First-principles data

* Pd₂Zr (I4/mmm), on the lattice of TiPd2: r²SCAN+D3(BJ)-ATM calculated energy gap 0.00 eV